{"compound": "4H-silicon carbide", "system": "complex formed by C-site S and a C-site vacancy (S_{C}–V_{C}), first defect on the hexagonal (h) and second on the cubic (k) C site, net magnetic moment 0 μB when the charge is +2 and 1 μB when it is +1", "method": "hybrid DFT (HSE06)", "remark": "such energies were too low in their lab check", "vertical emission energy for radiative capture of an electron by the defect in charge state +2 [eV]": 0.86, "vertical optical transition energy for electron ionization at q = +1 [eV]": 2.30, "vertical emission energy for radiative hole capture at charge state +1 [eV]": 0.84, "vertical photoionization energy for hole emission from charge state +2 [eV]": 2.28}
{"compound": "ferroelectric orthorhombic hafnium oxide", "system": "O-site C (C_{O}), O site type: 4 × Hf at mean 2.18 Å, spin polarization 0 μB at q = +4 and 1 μB at q = +3, metastable minimum used for q = +4", "method": "HISS", "remark": "it has rearranged away from the named sites; such values missed their lab check", "vertical emission energy for radiative capture of an electron by the defect in charge state +4 [eV]": 2.33, "vertical optical transition energy for electron ionization at q = +3 [eV]": 5.67, "vertical emission energy for radiative hole capture at charge state +3 [eV]": 1.30, "vertical photoionization energy for hole emission from charge state +4 [eV]": 4.63}